When an O atom (bonded to 2 In and 2 Zn; 3.59 Å from the defect) at an O vacancy holding two H (charge +2; as one H on metal and a hydroxyl; the missing O was bonded to 3 In; nearest metals In at 2.0 Å, In at 2.1 Å, In at 2.3 Å, Zn at 3.1 Å and In at 3.2 Å) in amorphous InGaZnO4 is calculated with r2SCAN (remark: not checked against measurements; a learned potential made the glass; without the cell's charged background, about 0.2 eV higher per unit of positive charge; with the core hole its sign may differ), the initial-state O 1s core-level binding energy shift relative to the O average in the defect-free film is 0.06 eV and the O 1s binding energy shift without final-state effects, relative to the same atom in the absence of the defect is -0.01 eV.